With HSE06, we obtain for neutral Vac_Sb in ordered GaAs0.6Sb0.4 (space group Cm, No. 8) (30-atom supercell, referenced to the pure elements) (remark: doubtful: it includes the strain energy of another functional's geometry) a defect formation energy of 3.13 eV.
Calculations on Si_Ge (4-fold site) in Sr2Pt4AlGe3 (strontium platinum aluminum germanide) (space group P-4m2, No. 115) (1 of 12 replaced) with OFR2 yield a density of states within about 0.4 eV of the Fermi level of 0.538 states/eV per atom.
With PBEsol, we obtain for a (110)-oriented surface of Hf2MoIn intermetallic (space group P4/mmm, No. 123) (4.8 Å thick) a work function of 4.40 eV.
With rVV10, we obtain for a 2D sheet of HfTaSe2Te2 (space group P2/m, No. 10) (3 monolayers) a cleavage energy of 0.47 J/m2.
Calculations on the (110) surface of Mg4Sc5Rh (space group P4/mmm) (9.2 Å film) with AM05 (remark: doubtful: it includes the strain energy of another functional's geometry) yield a surface energy of 1.27 J/m2.
With r²SCAN, we obtain for Cr3PtAu4 intermetallic (space group Cmmm, No. 65) (remark: not the ground state) a mean distance from Au to its 12 nearest neighbours of 2.880 Å.
With BEEF-vdW, we obtain for Mn4Co5Ni intermetallic (space group P4/mmm, No. 123) a density of states within about 0.4 eV of the Fermi level of 1.083 states/eV per atom, a spin polarisation near the Fermi level of 11.87 % and a largest spin moment on one atom of 3.026 μB.
Calculations on a slab cut parallel to the (10-10) plane of ScRuIn intermetallic (slab thickness of about 11 Å, surface indexed in the ordered cell) with HSE03 yield a calculated band gap of 0.00 eV.
With HSE06, we obtain for a (100)-oriented surface of Co3Ni8 intermetallic (space group C2/m, No. 12) (3.8 Å thick) a density of states within about 0.2 eV of the Fermi level of 0.194 states/eV per atom, a spin polarisation near the Fermi level of 20.09 % and a largest spin moment on one atom of 2.272 μB.
With r²SCAN, we obtain for CdSn3Te4 (cadmium tin telluride) (space group Pm-3m, No. 221) a volume of 31.1 Å³/atom.
With r²SCAN, we obtain for VCl2I (space group Cmcm, No. 63) a net moment of 0.50 μB/atom.
Calculations on a (10-11)-oriented surface of Sr4Pt2Au intermetallic (space group R-3m, No. 166) (8.8 Å thick) with SCAN+rVV10 yield a density of states within about 0.2 eV of the Fermi level of 0.694 states/eV per atom.
With PET-OMat-S (machine-learned potential), we obtain for RbAuS2 (rubidium gold sulfide) (space group P4/mbm, No. 127) a lowest optical phonon at the zone centre (negative if imaginary) of 20.21 cm⁻¹.
Calculations on Ti3AlN (titanium aluminum nitride) (space group R-3m, No. 166) with PBEsol yield a volume of 13.6 Å³/atom.
Calculations on InSb3S6 (space group Cmc21, No. 36) with PET-OMat-S+D3(BJ) (machine-learned potential) yield an energy of formation of -0.36 eV/atom.
With r²SCAN, we obtain for the (101) surface of Zr2N2O (space group I4/mmm) (11.3 Å film) an electron affinity of 2.67 eV.
With r²SCAN, we obtain for a (010)-oriented FeGeOS surface (space group P212121, No. 19) (3.6 Å thick) (remark: doubtful: it includes the strain energy of another functional's geometry) a surface energy of 0.45 J/m2.
Calculations on Al_B in tetragonal Fe2B (space group I4/mcm, No. 140) (1 of 8 replaced) with PBEsol yield a substitution energy of 2.35 eV.
Calculations on neutral Vac_Sr (site 1 of 2) in NaSr2LaS4 (sodium strontium lanthanum sulfide) (space group P2/m, No. 10) (32-atom supercell, referenced to the pure elements) with N12 (remark: doubtful: it includes the strain energy of another functional's geometry) yield a defect formation energy of 6.54 eV.
Calculations on CdO (cadmium oxide) (space group I4/m, No. 87) with r²SCAN yield a calculated band gap of 0.62 eV. As measured, CdO (Fm-3m) has an optical gap of 2.5 eV (direct).
With vdW-DF3-opt1, we obtain for Pd_Pt in Pt2NiCu9 intermetallic (space group P-3m1, No. 164) (1 of 6 replaced) a density of states within about 0.4 eV of the Fermi level of 0.561 states/eV per atom.
With HSE06, we obtain for Ca_Ga in Ga2S2Te (space group I41md, No. 109) (6.25% Ca-doped) (remark: doubtful: the cells may differ in a second way, such as a distortion that only some of them made, so their differences needn't come from the stated change) a calculated widest gap near the Fermi level of 2.345 eV.
With rev-vdW-DF2, we obtain for NbReS4 (niobium rhenium sulfide) (space group P-1, No. 2) a density of states within about 0.4 eV of the Fermi level of 0.362 states/eV per atom.
Calculations on neutral Sn_Ag in AgSn4Sb5 (silver tin antimonide) (space group I4/mmm, No. 139) (50 atoms per supercell) with r²SCAN (remark: doubtful: the cells may differ in a second way, such as a distortion that only some of them made, so their differences needn't come from the stated change) yield a mean outward shift of the defect site's first shell of neighbours of 0.016 Å and a largest shift of a host atom of 0.475 Å.